Calculated properties

Q: What does TASK on r2SCAN geometries give for Zn-site-doped InGaZnO4 (R3m, W/(W + Zn) = 4 at.%, N_W = 4.9×10²⁰ cm⁻³) (Ga and Zn each in their own layers, supercell of neutral dopants, lattice constants from undoped r2SCAN, 3m dopant site, SOC not included) (remark: not checked against measurements)?
A: The ε̄_d(maj) − EV of the W d level in the conduction band, majority spin is 4.65 eV, the bottom of the majority-spin tungsten d band within the conduction band above the valence-band edge is 4.60 eV, the top of the majority-spin W d level in the conduction band above the valence band edge is 4.67 eV, the occupancy of the majority-spin W d-like state in the CB is 0.0 % and the W weight of the majority-spin W d level in the conduction band is 65 %.